First-principles data

- Mn2O3F (Amm2, orthorhombic): r²SCAN+U K/μ 1.96, P-wave velocity VP 7.12 km s⁻¹, shear sound velocity 3.92 km s⁻¹, average acoustic velocity 4.37 km s⁻¹, ΘD 596 K, minimum lattice thermal conductivity 1.7 W m-1 K-1
- barium yttrium palladium selenide (BaY2PdSe4) (Cmcm, orthorhombic): r²SCAN + SOC r2SCAN gap with SOC 0.66 eV